DFT results

* cleavage of the Si–Ge bond by aqueous HF₂⁻ in the SiH(GeH₃)F-GeH₃ cluster model of SiGe, 3 additional explicit water molecules, 1 M etchant, associative mechanism: LC-ωPBE-D3(BJ)/SMD//B3LYP-D4 (remark: this method missed its lab check; the change with temperature is unreliable; rough, as its top isn't a saddle; B3LYP-D4 and ωB97M-V disagree, so the saddle may be misplaced; ωB97M-V's barriers for Ge and SiGe are far above those from measured etch rates) log10 of the per-bond transition state theory rate in s⁻¹ at 80 °C in 1 M etchant 0.0
* neutral Ga–N bond hydrolysis in Ga(OH)₂(H₂O)–NHGa(OH)₂(H₂O) (GaN cluster model) in water, hydrolysis in pure water, 3 additional explicit water molecules: LC-ωPBE-D3(BJ)/SMD//B3LYP-D4 (remark: this method missed its lab check; the change with temperature is unreliable; the metal has fewer neighbors than in many solids, so may react far more easily than its film; the metal may hold too few waters; ωB97M-V's barriers on metals are below measured ones; forms with a further bridge, which can be much lower, were left out) per-bond log10 TST rate (rate in s⁻¹) in water alone at T = 80 °C 2.6, per-bond log10 TST rate (rate in s⁻¹) in water alone at T = 160 °C 3.0
* aqueous-phase Si–N bond rupture by HF at a corner Si(OH)-NH linkage (silicon nitride modelled as a Si₄(NH)₆ cage with H on its other corners), 3 additional explicit water molecules, 1 M etchant, associative mechanism: LC-ωPBE-D3(BJ)/SMD//B3LYP-D4 (remark: this method missed its lab check; the change with temperature is unreliable; ωB97M-V's Si-N barriers are far below those from measured etch rates) log10 of the per-bond transition state theory rate in s⁻¹ at 80 °C in 1 M etchant 10.1
* the aqueous cleavage of the B-N bond of B(NH2)(OH)-NHB(NH2)2 (a cluster model of boron nitride) by F⁻, 3 further explicit waters, etchant at 1 mol/L, associative path: PBE0-D3(BJ)/SMD//B3LYP-D4 (remark: this method missed its lab check; the change with temperature is unreliable) log10 of the per-bond transition state theory rate in s⁻¹ at 80 °C in 1 M etchant -2.6